Computed values

## Sc2ZrC2 (R-3m)
r²SCAN results
ε1 at 633 nm: 5.3
ε″(633 nm): 7.6

## Sr2MnPtO6 (I4/m)
r2SCAN+U results
ε1 at 633 nm: 3.0
ε″(633 nm): 5.5

## Pd3RhTe8 (C2/m)
r2SCAN+rVV10 results
ε1 at 633 nm: -14
ε″(633 nm): 26

## TiZn (P4/mmm)
r²SCAN results
ε1 at 633 nm: 0.54
ε″(633 nm): 18

## Mg4PdAu3 (R-3m)
r²SCAN results
ε1 at 633 nm: -25
ε″(633 nm): 16

## Ba2Pt3ZnSi4 (P-4m2)
r²SCAN results
ε1 at 633 nm: -5.4
ε″(633 nm): 16

## VFe2Pd (P4/mmm)
r²SCAN results
ε1 at 633 nm: 6.4
ε″(633 nm): 36

## ZrCr2CP (Cmcm)
r²SCAN results
ε1 at 633 nm: 0.28
ε″(633 nm): 21

## WFe2Be (Fm-3m)
r²SCAN results
ε1 at 633 nm: 9.1
ε″(633 nm): 27

## LaHfNbIr2 (I-4m2)
r²SCAN results
ε1 at 633 nm: 3.5
ε″(633 nm): 24

## Ca2La6CoRu (Fm-3m)
r²SCAN results
ε1 at 633 nm: -1.5
ε″(633 nm): 14

## Hf2TiZn5 (I4/mmm)
r²SCAN results
ε1 at 633 nm: -1.6
ε″(633 nm): 24

## La3MgC4 (C2/m)
r²SCAN results
ε1 at 633 nm: 1.4
ε″(633 nm): 12

## Ti3Ni12Sb (P4/mmm)
r²SCAN results
ε1 at 633 nm: -4.1
ε″(633 nm): 41

## LaPtIn (P-62m)
r²SCAN results
ε1 at 633 nm: -1.1
ε″(633 nm): 19

## Y8As3PSe4 (R-3m)
r²SCAN results
ε1 at 633 nm: 2.6
ε″(633 nm): 1.2

## NbWMoMn (F-43m)
r²SCAN results
ε1 at 633 nm: -0.50
ε″(633 nm): 36

## ZnSn2 (Fm-3m)
r²SCAN results
ε1 at 633 nm: -31
ε″(633 nm): 8.0

## Nb2Ru2In (Cmcm)
r²SCAN results
ε1 at 633 nm: 16
ε″(633 nm): 34

## Pd4Au3Bi (I4/mmm)
r²SCAN results
ε1 at 633 nm: -6.7
ε″(633 nm): 19

## Sc2InS (R3m)
r²SCAN results
ε1 at 633 nm: 0.26
ε″(633 nm): 19

## LaPtIn5 (P4/mmm)
r²SCAN results
ε1 at 633 nm: -9.4
ε″(633 nm): 26

## SrCaZn (I4mm)
r²SCAN results
ε1 at 633 nm: -11
ε″(633 nm): 7.3

## YPt2Sn2 (P4/nmm)
r²SCAN results
ε1 at 633 nm: -4.7
ε″(633 nm): 16

## CaY2Ag3 (P-3m1)
r²SCAN results
ε1 at 633 nm: -2.8
ε″(633 nm): 4.2

## Zr2Rh5Ir (Pbam)
r²SCAN results
ε1 at 633 nm: -8.5
ε″(633 nm): 24

## SrLaCuSi3 (Fmmm)
r²SCAN results
ε1 at 633 nm: 10
ε″(633 nm): 13

## Mg2Ru12P7 (P-6)
r²SCAN results
ε1 at 633 nm: 9.8
ε″(633 nm): 24

## CaNpP2 (R-3m)
r²SCAN results
ε1 at 633 nm: 8.4
ε″(633 nm): 8.9

## RhPt6Cu2 (P42/mnm)
r²SCAN results
ε1 at 633 nm: -21
ε″(633 nm): 27

## Ti9C2N4 (P-3c1)
r²SCAN results
ε1 at 633 nm: 2.3
ε″(633 nm): 19

## Rb2Zn3ScF12 (R-3m)
r²SCAN results
ε1 at 633 nm: 1.6
ε″(633 nm): 0.53